Calculated properties

ilmenite TiFeO3 (space group No. 148), +3% biaxial strain in (0001), no Poisson relaxation | PBE | electronic density of states near the Fermi level (within about 0.2 eV) 0.464 states/eV per atom | spin polarization near the Fermi level -100 % | highest spin moment of any atom 3.550 Bohr magnetons | strain energy Es 24.07 meV per atom | ⟨σ∥⟩ (tension positive) 12.21 GPa [experimental value: unstrained TiFeO3 (ilmenite, R-3): ordered moment = 4 μB (for Fe)]
LiPbAlBi2 (space group Pmmm) | TPSS (remark: doubtful: the k-mesh, or the interpolation on it, may be too coarse) | electronic density of states near the Fermi level (within about 0.2 eV) 0.505 states/eV per atom